{"compound": "HfO2(-111) (monoclinic, hydroxylated, terminal OH 2.3/nm², bridging OH 2.3/nm²)", "system": "reaction O-H* + HfCp(NMe2)3 → O-Hf(C5H5)(NMe2)2* + HNMe2 (HfCp(NMe2)3 = (cyclopentadienyl)tris(dimethylamido)hafnium), slab cell with a surface area of 1.31 nm²", "method": "r2SCAN+rVV10", "Bader partial charge on the reacting H atom in the transition-state structure [e]": 0.60, "Bader partial charge on the reacting Hf atom in the transition-state structure [e]": 2.45, "Bader partial charge on the reacting N atom in the transition-state structure [e]": -1.22}
{"compound": "Mo native oxide, modeled as a-MoO3 with 4.1 OH/nm²", "system": "reaction O-H* + Ru(tmm)(CO)3 → O-Ru(CO)3(tmm·H)* (Ru(tmm)(CO)3 = tricarbonyl(trimethylenemethane)ruthenium) at a full inhibitor layer of bis(dimethylamino)dimethylsilane (bound by SiMe2(NMe2)2 + H* → SiC4H12N* + C2H7N; 2.0 per nm²), less one molecule per cell,, slab cell with a surface area of 1.46 nm²", "method": "r2SCAN+rVV10", "remark": "an unconfirmed saddle; one patch of a glass that a learned potential made", "Bader partial charge on the reacting H atom in the transition-state structure [e]": 0.36, "Bader partial charge on the reacting Ru atom in the transition-state structure [e]": 0.94, "Bader partial charge on the reacting C atom in the transition-state structure [e]": -0.25}
{"compound": "amorphous Si3N4 with 4.3 NH2 and 4.3 NH per nm²", "system": "reaction N-H* + Hf(NMe2)4 → N-Hf(NMe2)3* + HNMe2 (Hf(NMe2)4 = tetrakis(dimethylamido)hafnium) at a full inhibitor layer of phenol (bound by phenol → C6H5O* + H*; 1.7 per nm²), 1.16 nm² cell", "method": "r2SCAN+rVV10", "remark": "one patch of a glass that a learned potential made; the slab has a lower form", "Bader partial charge on the reacting H atom in the transition-state structure [e]": 0.47, "Bader partial charge on the reacting Hf atom in the transition-state structure [e]": 2.46}
{"compound": "a-Al2O3 with 7.2 F/nm²", "system": "reaction [C6H6N]H* + Hf(NMe2)4 → [C6H6N]Hf(NMe2)3* + HNMe2 (Hf(NMe2)4 = tetrakis(dimethylamido)hafnium) at a full inhibitor layer of aniline (bound by aniline → aniline*; 0.9 per nm²), slab cell with a surface area of 1.11 nm²", "method": "r2SCAN+rVV10", "remark": "an unconfirmed saddle; one patch of a glass that a learned potential made; the slab has a lower form", "Bader partial charge on the reacting H atom in the transition-state structure [e]": 0.49, "Bader partial charge on the reacting Hf atom in the transition-state structure [e]": 2.46}
{"compound": "bare Cu(110) surface", "system": "reaction [C6H5N]H* + Hf(NMe2)4 → [C6H5N]Hf(NMe2)3* + HNMe2 (Hf(NMe2)4 = tetrakis(dimethylamido)hafnium) at a full inhibitor layer of aniline (bound by aniline → C6H6N* + ½ H2; 3.7 per nm²), less one molecule per cell,, slab cell with a surface area of 1.08 nm²", "method": "r2SCAN+rVV10", "Bader partial charge on the reacting H atom in the transition-state structure [e]": 0.49, "Bader partial charge on the reacting Hf atom in the transition-state structure [e]": 2.38}